DFT results

Crystal; Space group; Theory; Volume [Å³ per atom]
Tl2CdF4; I4/mmm; GGA-PBEsol; 18.8